{"formula": "OH-terminated α-cristobalite SiO2(101) with 4.9 single Si-OH groups per nm²", "case": "gain peak (mostly the symmetric C-H stretch of CH2 bonded to two C; the higher in wavenumber of 2 such) in the infrared difference spectrum (after less before, reacting groups only, field normal to the surface, 20 cm-1 line width) of the step O-H* + Ir(EtCp)(cod) → O-Ir(cod)* + EtCpH (cod = 1,5-cyclooctadiene), simulation cell of 1.6 nm²", "xc": "r2SCAN+rVV10", "remark": "such values missed their lab check in r2SCAN+rVV10; the product may have lower forms", "harmonic wavenumber [cm⁻¹]": 3032}